{"compound": "clean W(110)", "system": "surface W atom (bonded to 10 W, and to C and Al of the adsorbate; 0.1 Å above the adsorbate-free surface's top heavy atom) beside intact adsorbed AlMe2(OiPr), 0.88 nm⁻² coverage", "method": "PBEsol ΔSCF on r2SCAN+rVV10 geometries", "remark": "its lab check passed, but had no case like this; at best metastable, as a reacted form is lower", "EB(W 4f7/2) (EF = 0, calibrated to one experimental line) [eV]": 31.34, "binding energy offset of the tungsten 4f7/2 photoemission peak from the substrate's own peak [eV]": -0.05}